Within DD-RSH-CAM, a vacancy on the O sublattice (VO) in C16H6O8Pb2 [C2/m] (Wyckoff position 8j (0.12, 0.13, 0.33)) is found to have a (+2/+1) double donor level above the valence band of 0.92 eV, a (+2/+1) double donor level below the conduction band of 3.24 eV, a (+1/0) donor level above the valence band of 1.79 eV, a (+1/0) donor level below the conduction band of 2.37 eV, a (0/−1) acceptor level above the valence band of 3.57 eV and a (0/−1) acceptor level below the conduction band of 0.59 eV.